According to HSE06 hybrid DFT, substitutional B adjacent to a single vacancy (B_C–V_C) in diamond (carbon) (net spin 1 μB at charge -2 and 0 μB at charge -3) (remark: the pair isn't bound at some charges; an unsure charge correction; such barriers missed their lab check, and real ones can be far lower) has a classical capture barrier from the configuration-coordinate curves (electron capture at charge -2) of 0.00 eV and a Marcus capture barrier (electron capture at charge -2) of 0.00 eV.
According to HSE06 hybrid DFT, a Sn substitutional on In adjacent to an In vacancy (Sn_In–V_In) in cubic indium oxide (on the In site with 6 O neighbours at a mean 2.18 Å and the In site with 6 O neighbours at a mean 2.19 Å, net spin 2 μB at charge +2 and 1 μB at charge +1) (remark: the carrier changes its orbital on the way; the host also self-traps holes; from an extrapolated curve; such barriers missed their lab check, and real ones can be far lower) has a classical capture barrier from the configuration-coordinate curves (hole capture at charge +1) of 0.03 eV.
At the DD-r²SCAN level, a N substitutional on O (N_O) in hexagonal lanthanum oxide (net spin 2 μB at charge +3 and 1 μB at charge +2) (remark: one charge is never the lowest (negative U); from an extrapolated curve; such barriers missed their lab check, and real ones can be far lower) shows a classical capture barrier from the configuration-coordinate curves (electron capture at charge +3) of 1.66 eV.
According to r2SCAN meta-GGA, a Si vacancy adjacent to H in an interstitial position (V_Si–H_i) in β-silicon nitride (net spin 0 μB at charge -1 and 1 μB at charge -2, in a metastable form at charge -2) (remark: one charge is never the lowest (negative U); one vibration describes it poorly; from an extrapolated curve; such barriers missed their lab check, and real ones can be far lower) has a classical capture barrier from the configuration-coordinate curves (hole capture at charge -2) of 0.01 eV and a Marcus capture barrier (hole capture at charge -2) of 0.05 eV.